## Ca-Ag-Al compound Ca3Ag2Al7 (space group R-3m), (10-11) face
the study of adsorption in BEEF-vdW (on RPBE's structures) results
BEEF-vdW error estimate for E_ads(N): 0.51 eV

## VW (space group Cmmm), (010) surface, slab: large
the study of adsorption in BEEF-vdW (on RPBE's structures) results
BEEF-vdW error estimate for E_ads(N): 0.28 eV
BEEF-vdW error estimate for E_ads(O): 0.18 eV
Bayesian error estimate (BEEF-vdW) for the difference in nitrogen and oxygen adsorption energies: 0.32 eV